Calculated properties

## AlN(0001), with NH2 on three in four of the top Al atoms and NH3 on the rest, after replacing 9.0 NH2 per nm² by Cl, removal of one surface atom as AlCl3(g), 1.00 nm² cell
rev-vdW-DF2//r2SCAN+rVV10 results
remark: not checked against measurements; an upper bound; the polar slab has an unscreened field
removal energy at the easiest site found, with any ligands taken from the surface: 4.35 eV

## restructured, fluorinated β-Ga₂O₃(010) surface bearing terminal and bridging fluorine, after uptake of 2.9 HF molecules per nm², removal of one surface atom as H2O(g), 1.37 nm² cell
HSE06//r2SCAN+rVV10 results
remark: not checked against measurements; a rebuilt layer, which a real surface needn't reach; an upper bound
removal energy at the easiest site found, with any ligands taken from the surface: 1.34 eV

## Si₀.₅Ge₀.₅(100)-(2×1) with one H per dimer atom, removal of one surface atom as SiH(g), 1.23 nm² cell
rev-vdW-DF2//r2SCAN+rVV10 results
remark: not checked against measurements; an upper bound; one random arrangement of the alloy
removal energy at the easiest site found, with any ligands taken from the surface: 5.72 eV

## bare Mo(100) following fluorine adsorption, 20.2 × 10¹⁴ cm⁻² F added, removal of one surface atom as MoF3(g), 0.79 nm² cell
r2SCAN+rVV10 results
remark: not checked against measurements; a rebuilt layer, which a real surface needn't reach; an upper bound; r2SCAN+rVV10's magnetism here may be an artefact
removal energy at the easiest site found, with any ligands taken from the surface: 3.39 eV

## originally adsorbate-free diamond(100) with rows of non-buckled dimers in 2×1 order, with 23.7 F nm⁻² added by adsorption, removal of one surface atom as CF4(g), 1.01 nm² cell
HSE06//r2SCAN+rVV10 results
remark: not checked against measurements; a rebuilt layer, which a real surface needn't reach; an upper bound; r2SCAN+rVV10's magnetism here may be an artefact
removal energy at the easiest site found, with any ligands taken from the surface: 1.86 eV

## bare Al(110) following chlorine adsorption, 17.8 × 10¹⁴ cm⁻² Cl added, removal of one surface atom as AlCl(g), 0.90 nm² cell
RPBE//r2SCAN+rVV10 results
remark: not checked against measurements; a rebuilt layer, which a real surface needn't reach; an upper bound
removal energy at the easiest site found, with any ligands taken from the surface: 1.54 eV

## silicon (111), monolayer hydrogen-terminated (one H per top Si atom), after 7.8 H per nm² are replaced by fluorine, removal of one surface atom as SiF2(g), 1.15 nm² cell
rev-vdW-DF2//r2SCAN+rVV10 results
remark: not checked against measurements; an upper bound
removal energy at the easiest site found, with any ligands taken from the surface: 4.36 eV

## bare Rh(100) following oxygen adsorption, 7.0 × 10¹⁴ cm⁻² O added, removal of one surface atom as Rh(g), 1.15 nm² cell
r2SCAN+rVV10 results
remark: not checked against measurements; an upper bound; its electronic state is in doubt; r2SCAN+rVV10's magnetism here may be an artefact
removal energy at the easiest site found, with any ligands taken from the surface: 6.50 eV

## initially unmodified, bare monoclinic ZrO₂(1̄11) in which 5.3 O per square nanometre have each given way to 2 F, removal of one surface atom as ZrF4(g), 1.33 nm² cell
rev-vdW-DF2//r2SCAN+rVV10 results
remark: not checked against measurements; an upper bound
removal energy at the easiest site found, with any ligands taken from the surface: 3.83 eV

## GaAs(110) (initially clean) + 6.7 HF(ads) per nm², removal of one surface atom as GaF(g), 1.35 nm² cell
RPBE//r2SCAN+rVV10 results
remark: not checked against measurements; an upper bound
removal energy at the easiest site found, with any ligands taken from the surface: 1.93 eV

## HCl/m-HfO₂(1̄11) at a coverage of 6.9 HCl per nm², starting from the clean surface, removal of one surface atom as HfCl4(g), 1.31 nm² cell
HSE06//r2SCAN+rVV10 results
remark: not checked against measurements; a rebuilt layer, which a real surface needn't reach; an upper bound
removal energy at the easiest site found, with any ligands taken from the surface: 3.12 eV

## bare Cu(111) following sulfur adsorption, 1.5 × 10¹⁴ cm⁻² S added, removal of one surface atom as Cu(g), 0.66 nm² cell
rev-vdW-DF2//r2SCAN+rVV10 results
remark: not checked against measurements; an upper bound
removal energy at the easiest site found, with any ligands taken from the surface: 4.09 eV

## HF-dosed fluorinated α-Al₂O₃(0001), 15.3 bridging F/nm² before dosing and 0.7 HF/nm² adsorbed, removal of one surface atom as AlF3(g), 1.37 nm² cell
rev-vdW-DF2//r2SCAN+rVV10 results
remark: not checked against measurements; an upper bound
removal energy at the easiest site found, with any ligands taken from the surface: 3.09 eV

## rearranged form of amorphous SiO2 with F, after adsorbing 1.4 HF per nm², removal of one surface atom as SiF4(g), 1.45 nm² cell
r2SCAN+rVV10 results
remark: not checked against measurements; a rebuilt layer, which a real surface needn't reach; an upper bound; one patch of a glass that a learned potential made
removal energy at the easiest site found, with any ligands taken from the surface: 2.16 eV

## 4H-SiC(0001), with one OH on each top Si atom, after replacing 6.1 OH per nm² by Cl, removal of one surface atom as SiCl4(g), 0.98 nm² cell
rev-vdW-DF2//r2SCAN+rVV10 results
remark: not checked against measurements; an upper bound; on the hexagonally stacked one of this polytype's two terraces; the starting surface has a lower form
removal energy at the easiest site found, with any ligands taken from the surface: 7.77 eV

## initially bare InP(110), after adsorbing 20.4 F per nm², removal of one surface atom as PF3(g), 1.47 nm² cell
r2SCAN+rVV10 results
remark: not checked against measurements; a rebuilt layer, which a real surface needn't reach; an upper bound
removal energy at the easiest site found, with any ligands taken from the surface: 0.60 eV